formula, case, theory, remark, Fermi level above the amorphous Si3N4 VBM at which charge states +1 and 0 have equal formation energy [eV]
a Si dangling bond (backed by three N) with Al in place of the Si near the interface of SiO2 on Si3N4, 2.0 Å into the amorphous Si3N4 from interface 1, HISS, one site in one model; a metastable level in HSE06; the glass itself may hold the carrier; includes a wider rearrangement of the stack; the same calculation in HSE06 missed its lab check, 0.68